Compound	System	Method	Remark	Lattice thermal conductivity at room temperature with defect scattering from the mass difference only [W/m·K]	Lattice thermal conductivity κ_L at room temperature including only the force-constant perturbation of the defect [W/m·K]
zinc-blende carborundum	Sn at the Si position, neutral, defect concentration 1 × 10²⁰ cm⁻³	r2SCAN + T-matrix and Boltzmann transport	this method missed its lab check; may not be converged in the phonon mesh	210	395